HSE06 hybrid DFT run on BaTiS4(001) (C2/c), 11.1 Å thick film finished: computed band-gap energy = 2.15 eV